Computed values

| crystal | space group | system | experiment | method | remark | result |
|---|---|---|---|---|---|---|
| HfSnTe4 | No. 164 | - | - | LDA | - | density of states within about 0.2 eV of the Fermi energy 0.363 states/eV per atom |
| PbTi2NbO6 | No. 155 | - | - | PBE | - | density of states within about 0.2 eV of the Fermi energy 0.516 states/eV per atom; spin polarisation of the electronic states near the Fermi level 28.30 %; largest local spin magnetic moment μ_spin 0.262 Bohr magnetons |
| TaVC2 | No. 166 | - | - | RPBE | - | density of states within about 0.2 eV of the Fermi energy 0.414 states/eV per atom; mean Fermi speed 4.860 10⁵ m/s |
| NaSn2As2 | No. 166 | uniaxial strain ∥ [1-100]: +2.4% | - | LDA | - | density of states within about 0.2 eV of the Fermi energy 0.289 states/eV per atom; ΔE vs. the undeformed cell 2.613 meV/atom; uniaxial stress (+ tensile, − compressive) 1.280 GPa |
| W2AlC | P63/mmc | on the lattice of V2AlC | - | MS2 | - | density of states within about 0.2 eV of the Fermi energy 0.490 states/eV per atom |
| HfWN2 | No. 187 | under biaxial strain of +4.5% in the (0001) plane | - | PBEsol | - | density of states within about 0.2 eV of the Fermi energy 0.444 states/eV per atom; mean Fermi speed 3.862 10⁵ m/s; ΔE vs. the undeformed cell 63.77 meV/atom; average of the two in-plane principal stresses (tension taken as positive) 20.79 GPa |
| Cd2BiCl | No. 160 | - | - | r²SCAN+D4 | - | density of states within about 0.2 eV of the Fermi energy 0.193 states/eV per atom |
| LaYNi2O6 | No. 123 | - | - | PBE | - | density of states within about 0.2 eV of the Fermi energy 0.238 states/eV per atom |
| W2SiGe | No. 12 | - | - | PBEsol | doubtful: it relaxed to a cell whose proportions differ from the given one's by over 8% | density of states within about 0.2 eV of the Fermi energy 0.664 states/eV per atom; mean Fermi speed 6.604 10⁵ m/s |
| Ni2O2Se | I41md | at 4.5 GPa | - | rSCAN | - | density of states within about 0.2 eV of the Fermi energy 0.618 states/eV per atom; spin polarisation of the electronic states near the Fermi level 37.58 %; largest local spin magnetic moment μ_spin 1.007 Bohr magnetons |
| Ru4Co3 | R3 | at 10 GPa | - | PBE | - | density of states within about 0.2 eV of the Fermi energy 1.306 states/eV per atom |
| Sr2OsGeO6 | No. 225 | - | - | PBE | - | density of states within about 0.2 eV of the Fermi energy 0.393 states/eV per atom; spin polarisation of the electronic states near the Fermi level -72.80 % |
| RbMoRuAs2 | I-4m2 | +2.4% uniaxial strain along [110] | - | r2SCAN | - | density of states within about 0.2 eV of the Fermi energy 0.570 states/eV per atom |
| AgLiH2O2 | Pm | at 4 GPa | - | PBEsol | - | density of states within about 0.2 eV of the Fermi energy 0.044 states/eV per atom |
| CoPtCu6 | No. 187 | - | - | PBE | - | density of states within about 0.2 eV of the Fermi energy 0.869 states/eV per atom; spin polarisation of the electronic states near the Fermi level -62.64 %; largest local spin magnetic moment μ_spin 1.645 Bohr magnetons |
| VTi3Si4 | Pmmm | - | - | PBEsol | - | density of states within about 0.2 eV of the Fermi energy 0.629 states/eV per atom |
| rutile PtO2 | P42/mnm | - | - | PBEsol | - | density of states within about 0.2 eV of the Fermi energy 0.512 states/eV per atom |
| CsCl-type ZrCu | - | +1.5% biaxial (001) strain at constant perpendicular cell length | - | PBE | - | density of states within about 0.2 eV of the Fermi energy 1.453 states/eV per atom; mean Fermi speed 2.807 10⁵ m/s; ΔE vs. the undeformed cell 4.141 meV/atom |
| beta-tantalum heminitride | - | uniaxial strain ∥ [0001]: +2.4% | - | PBEsol | - | density of states within about 0.2 eV of the Fermi energy 0.369 states/eV per atom |
| CuAl3 | P4/mmm | - | - | PW91 | - | density of states within about 0.2 eV of the Fermi energy 0.300 states/eV per atom |
| GeC | Cm | +2.4% uniaxial strain along [010] | - | GFN1-xTB (tight binding) | - | density of states within about 0.2 eV of the Fermi energy 0.178 states/eV per atom; ΔE vs. the undeformed cell 5.538 meV/atom; uniaxial stress (+ tensile, − compressive) 5.464 GPa |
| Ni | Fm-3m | - | ordered moment = 0.6 μB (fcc, for Ni, 0 K, neutron diffraction) | LDA | - | density of states within about 0.2 eV of the Fermi energy 1.620 states/eV per atom; mean Fermi speed 2.924 10⁵ m/s; spin polarisation of the electronic states near the Fermi level -79.46 %; largest local spin magnetic moment μ_spin 0.645 Bohr magnetons |
| eta-AuSn4 | No. 68 | +1.5% biaxial (010) strain at constant perpendicular cell length | - | LDA | - | density of states within about 0.2 eV of the Fermi energy 0.483 states/eV per atom |
| Cu2PbPAs | P4mm | - | - | PBEsol | - | density of states within about 0.2 eV of the Fermi energy 0.340 states/eV per atom |